DFT results

Ni2In-type FeNiGe / DFT-r2SCAN / volume per atom: 12.1 A^3/atom
NiPd<sub>3</sub>Au<sub>7</sub> in Cm, monoclinic / DFT-r2SCAN / volume per atom: 16.2 A^3/atom